With PBEsol ΔSCF on r2SCAN+rVV10 geometries, we obtain for a surface Ru atom (bonded to 4 H and 9 Ru; 0.1 Å above the adsorbate-free surface's top heavy atom) beside adsorbed atomic Br on ruthenium (0001) bearing a complete H adlayer in the fcc positions (adsorbed at an areal density of 0.99/nm²) (remark: a bond of the surface opens) a core-level Ru 3d5/2 binding energy (from the Fermi level, calibrated to one measured line) of 279.90 eV and a core-level Ru 3d5/2 binding-energy shift (relative to the substrate's own line) of -0.09 eV.